Relaxed structures from a DFT study of the gas-phase oxidative addition CoH(PF3)3 + SiH4 → CoH2(SiH3)(PF3)3

They can include metastable forms and fragments. Learned potentials proposed many of the starting structures.

A free molecule (1 Co, 9 F, 5 H, 3 P and 1 Si atoms, singlet), relaxed in ωB97X-D3(BJ):
19
pbc="F F F"
Co -0.224 -0.01 -0.211
F -0.232 -2.448 -2.227
P -0.444 -0.908 -2.056
F -1.839 -0.803 -2.739
F 0.428 -0.427 -3.26
F 1.288 -2.665 0.536
P 0.376 -1.513 1.066
F 1.2 -1.155 2.338
F -0.726 -2.383 1.733
F 2.381 1.269 0.972
P 1.507 1.102 -0.307
F 1.396 2.597 -0.716
F 2.646 0.686 -1.293
H -0.887 1.147 -0.825
H -1.606 -0.406 0.088
Si -1.161 1.242 1.405
H -1.266 0.483 2.684
H -0.317 2.435 1.707
H -2.521 1.757 1.105
